| Formula | System | Theory | Remark | Result |
|---|---|---|---|---|
| gaseous SiH2I2 | - | ωB97X-D3(BJ) | - | electric dipole moment 0.84 D |
| monoclinic HfO2 | nearest-neighbor F_O–H_i pair, O site in a shell of 3 Hf, mean radius 2.08 Å, charge states +1 and 0 with net moments of 1 μB and 0 μB respectively, the +1 state being metastable | HISS | one charge is never the lowest (negative U); the host also self-traps holes; such values missed their lab check | vertical luminescence energy for valence-band hole capture, initial defect charge 0 0.89 eV; vertical optical ionization energy, hole to the valence band, initial charge state +1 5.18 eV |